Computed values

[DFT (r2SCAN)] Na2AuO in Pnnm: formation energy per atom = -0.98 eV/atom